Calculated properties

Q: What does r2SCAN meta-GGA give for calcium ferrite-type SrIn₂O₄?
A: The calculated band gap is 2.6 eV.
In the lab, it shows a band gap of 3.6 eV (tunnel structure).